DFT results

amorphous In-Ga-Zn-O (In:Ga:Zn = 1:2:1), O atom (bonded to 2 In and 2 Ga; to 1 In and 2 Ga without the defect; 2.58 Å from the defect) at interstitial H (charge -1; as H on metal; nearest metals Ga at 1.6 Å, Ga at 2.4 Å, Ga at 2.7 Å, Ga at 2.8 Å and Zn at 3.4 Å) | LAK on r2SCAN geometries (remark: such values missed their lab check; a learned potential made the glass; usually not the lowest form at this charge) | ¹⁷O quadrupole coupling C_Q (eQV_zz/h) -3.55 MHz
AbC BcA stacking configuration of the parallel PtS2-on-HfS2 bilayer, stacking notation starts at the bottom, capitals mark anions, common in-plane lattice imposed on the layers | rev-vdW-DF2 with spin-orbit coupling (remark: not checked against measurements) | vacuum-aligned VBM (upper-side vacuum as zero, at 0.30 of the Γ-to-K path) -6.352 eV | contribution of layer 1 from the bottom to the valence band maximum 18 % | contribution of layer 2 from the bottom to the valence band maximum 82 % | M-point conduction-band minimum (CBM) measured from the upper-surface vacuum level -5.426 eV | CBM weight on layer 1 from the bottom 99 % | CBM weight on layer 2 from the bottom 1 %
InGaZnO4 in the amorphous state, O atom (bonded to 2 In and 2 Zn; 2.81 Å from the defect) at interstitial H (charge +1; as a hydroxyl; nearest metals Zn at 2.2 Å, Zn at 2.4 Å, Zn at 2.7 Å, In at 2.7 Å and In at 2.9 Å) | LAK on r2SCAN geometries (remark: such values missed their lab check; a learned potential made the glass) | ¹⁷O quadrupole coupling C_Q (eQV_zz/h) -2.32 MHz
dissociative electron attachment to gas-phase MnO3 yielding O⁻ and MnO2 | CCSD(T)//ωB97X-D3(BJ) (remark: not checked against measurements; some of this molecule's thresholds have a large triples correction; spin-contaminated) | thermochemical onset at 0 K 2.73 eV
c-BP, interstitial Li atom (Li_i) | r2SCAN with HSE06 band edges + a hydrogenic model with r2SCAN's band mass (remark: a lower state may be missing) | donor level (+/0) above Ev 1.91 eV | donor level (+/0) below Ec 0.06 eV
In-Zn-O in the amorphous phase (In:Zn at. ratio 1:2), In atom (bonded to 5 O; 2.54 Å from the defect) at an O vacancy holding two H (charge +2; as one H on metal and a hydroxyl; the missing O was bonded to 2 In and 2 Zn; nearest metals Zn at 1.9 Å, In at 2.0 Å, In at 2.3 Å, Zn at 3.0 Å and Zn at 3.5 Å) | DFT (r2SCAN) (remark: such values missed their lab check, which had only other elements; a learned potential made the glass) | indium-115 quadrupolar coupling C_Q 102 MHz | electric-field-gradient (EFG) asymmetry η 0.41
amorphous In-Ga-Zn-O (In:Ga:Zn = 1:1:2), Ga atom (bonded to 4 O; 3.64 Å from the defect) at interstitial H (charge +1; as a hydroxyl; nearest metals In at 2.5 Å, Zn at 2.5 Å, In at 2.7 Å, In at 2.7 Å and Zn at 2.7 Å) | LAK on r2SCAN geometries (remark: such values missed their lab check; a learned potential made the glass) | ⁷¹Ga quadrupolar coupling constant C_Q 17.7 MHz
the gas-phase ligand exchange RhCl3 + Al(CH3)3 → Rh(CH3)Cl2 + Al(CH3)2Cl | PW6B95-D3(BJ)//ωB97X-D3(BJ) (remark: not checked against measurements; a ground state's spin is unsure) | enthalpy change from reactants to products at 298 K -162.1 kJ mol⁻¹
the gas-phase dissociative electron attachment e⁻ + HfCl(NH2) → HfCl + NH2⁻ | B2GP-PLYP-D3(BJ)//ωB97X-D3(BJ) (remark: not checked against measurements; the spin-orbit correction may lower a closed shell slightly too much; spin-contaminated) | thermochemical onset at 0 K 3.95 eV
the Σ59 (7-13)[11-2] symmetric tilt grain boundary in CsCl-type RuAl | r2SCAN + Landauer transport (remark: this method missed its lab check on pure metals' clean boundaries) | spin-up resistance-area product 2.15 fΩ m² | spin-down areal resistance 2.37 fΩ m²
HfO2/SiO2 on Si0.75Ge0.25(001) pseudomorphically strained to Si, O atom (bonded to 2 Si at 1.65 to 1.66 Å with an angle of 148°; 1.7 Å from the defect's centre; 0.1 Å into the Si0.75Ge0.25 from the Si0.75Ge0.25/SiO2 interface at the channel's upper face) at a Si dangling bond (backed by one Ge, one O and one Si) (charge 0; spin moment 1 μB; 0.6 Å into the Si0.75Ge0.25 from the Si0.75Ge0.25/SiO2 interface at the channel's upper face) in a stack | r2SCAN ΔSCF on HSE06 geometries (remark: atoms' shifts narrowly missed their lab check; one small model of the interface; the alloy is an ordered stand-in; the mean of any spin-split line; includes this model's interface dipole) | O 1s XPS chemical shift from the mean line inside the amorphous SiO2 on the top face of the channel in the defect-free stack -1.14 eV
BF3 adsorbed on dried amorphous SiO2, with strained, exposed Si and 1.4 free OH per nm², coverage 0.69 per nm², intact | RPBE-D3//r2SCAN+rVV10 (remark: the same calculation in r2SCAN+rVV10 missed its lab check; one small patch, and a learned potential made the glass; the surface is metastable, as it has a lower form; at best metastable, as a reacted form is lower in r2SCAN+rVV10) | adsorption energy, defined as E(adsorbate/surface) − E(surface) − E(free adsorbate) -0.34 eV
reaction Cu(iPr-amd)* + H* → Cu* + HiPr-amd* on Cu(111), HiPr-amd: N,N'-diisopropylacetamidine, iPr-amd: N,N'-diisopropylacetamidinate | optB88-vdW//rev-vdW-DF2 (remark: the same calculation in rev-vdW-DF2 missed its lab check; the saddle is only one stage's, and another may be higher; DFT didn't follow the whole path) | reaction barrier referenced to the separately adsorbed reactants 0.81 eV
CHCO* dissociation to CHC* + O* at the (111) surface of rhodium | r2SCAN+rVV10//rev-vdW-DF2 (remark: not checked against measurements; the slab's lower magnetic state isn't used) | ΔE_rxn (species adsorbed separately) 0.03 eV
In2O3 in the amorphous state, reaction In-O + HF → In-F + H-O of one molecule with one In-O bond, for one 2.3 Å In–O linkage taken as typical, its attacked In having 7 bonds to O and its outgoing O bridging 4 In at 99°, 107° and 121° to the linkage | r2SCAN+rVV10 (remark: this method missed its lab check on reaction energies; a learned potential made the glass; other bonds change too; the search is unsure in glasses with a metal; the molecule falls apart with no barrier) | energy of reaction from the separated gas molecule and glass, negative when energetically favored -0.29 eV
short-circuited NiAl(001)/wz-AlN(0001)/NiAl(001) heterostructure with each electrode terminated by its Ni plane, 8 cation planes thick, CsCl-type NiAl strained to fit the film, abrupt single-domain model, at the interface that the polarization points toward | r2SCAN+rVV10 (remark: not checked against measurements; the electrode is strained by up to 6.0%) | vertical distance between the outermost film cations and the electrode's surface plane 2.03 Å | first-layer buckling of the electrode 0.20 Å | electrode Bader charge (half nearest the interface) -5.17 e/nm² | avg. Bader charge, outermost film N -2.36 e | maximum N–cation rumpling at the film's termination (positive for N outward) -0.58 Å
O on N's site in a stack of amorphous Al2O3 between TiN(001) electrodes with 5.2 more O per nm², 4.3 Å inside the electrode from interface 1, at a site bonded to 6 Ti, 8.6×10¹³ per cm² | LAK (remark: one site in one model) | net Bader charge of the O atom -1.49 e
TaBr5···SiH2 reactant complex on the gas-phase insertion pathway to Ta(SiH2Br)Br4, singlet state | ωB97X-D3(BJ) | S − S(separated reactants) at 298 K and 1 bar -149.8 J/(mol K) | bond length d_Ta–H of the additional bond between the two reacting species 1.94 Å | order of the additional tantalum-hydrogen bond between the two reacting species from Mayer analysis 0.40 | Σq_Hirshfeld (atoms of reactant 1) 0.07 e
clean Si(001)-2×1, reaction GeH4(g) → GeH3* + H* (dissociative adsorption; GeH3 goes to the C atom and H to the Si atom) at the two atoms of one dimer (bare Si and bare C), 2.36 nm² cell | transition-state theory on rev-vdW-DF2//r2SCAN+rVV10 (remark: r2SCAN+rVV10 missed its lab check on barriers) | log10 of the reaction rate per free site in s⁻¹ from the gas at 1 Torr and 400 °C 2.4 | log10 of the reaction rate per free site in s⁻¹ from the gas at 1 Torr and 600 °C 2.5 | log10 of the reaction rate per free site in s⁻¹ from the gas at 1 Torr and 800 °C 2.6 | log10 of the reaction rate per free site in s⁻¹ from the gas at 1 Torr and 1000 °C 2.7 | log10 of the rate constant in s⁻¹ from the adsorbed state at 400 °C 8.7 | log10 of the rate constant in s⁻¹ from the adsorbed state at 600 °C 9.3
amorphous In-Ga-Zn-O (In:Ga:Zn = 2:3:1), O atom (bonded to 2 In and 1 Ga; 1.64 Å from the defect) at interstitial H (charge -1; as a hydroxyl; nearest metals Zn at 2.5 Å, Ga at 2.6 Å, In at 2.8 Å, In at 2.9 Å and In at 3.0 Å) | LAK on r2SCAN geometries (remark: such values missed their lab check; a learned potential made the glass; metals trap two of the electrons, and in HSE06 such forms are almost never as stable as charge +1; includes a lasting rearrangement of the glass) | ¹⁷O quadrupole coupling C_Q (eQV_zz/h) 3.49 MHz
Cu2O(100) with bridging OH at an areal density of 5.6/nm², standing in for copper's native oxide, reaction O-H* + Ru(tmm)(CO)3 → O-Ru(CO)3(tmm·H)* (Ru(tmm)(CO)3 = tricarbonyl(trimethylenemethane)ruthenium) at a full inhibitor layer of aniline (bound by aniline + OH* → C6H6N* + H2O; 4.2 per nm²), less one molecule per cell,, supercell area of 1.43 nm² | HSE06-D3(BJ)//r2SCAN+rVV10 (remark: not checked against measurements) | ΔEr for forming the adsorbed products from the non-interacting reactants 1.00 eV
amorphous In-Ga-Zn-O (In:Ga:Zn = 2:1:1), O atom (bonded to 2 In, 1 Ga and 1 Zn; to 2 In and 1 Ga without the defect; 3.02 Å from the defect) at interstitial H (charge +1; as a hydroxyl; nearest metals Zn at 2.3 Å, Zn at 2.3 Å, In at 2.6 Å, Ga at 2.8 Å and In at 3.0 Å) | DFT (r2SCAN) (remark: such values missed their lab check; a learned potential made the glass) | ¹⁷O quadrupole coupling C_Q (eQV_zz/h) 3.25 MHz | electric-field-gradient (EFG) asymmetry η 0.23
reaction Pt(PF3)4(g) + 2 SiH3Cl(g) → PtSi(s) + 4 PF3(g) + SiCl2(g) + 3 H2(g) | rev-vdW-DF2 (remark: this method missed its lab check, putting depositions too far uphill) | reaction energy (electronic) 1.47 eV | reaction free energy ΔG(T = 200 °C, pi = 1 bar for each gas) -2.30 eV | reaction free energy ΔG(T = 300 °C, pi = 1 bar for each gas) -3.00 eV | reaction free energy ΔG(T = 400 °C, pi = 1 bar for each gas) -3.69 eV
the gas-phase reaction SiF3I → SiF2I + F | a collision-limit estimate on CCSD(T)//PBE0-D3(BJ) (remark: not checked against measurements) | maximum possible log10 k∞ at 200 °C, k∞ in s⁻¹ -54.6 | maximum possible log10 k∞ at 300 °C, k∞ in s⁻¹ -41.9 | maximum possible log10 k∞ at 400 °C, k∞ in s⁻¹ -33.0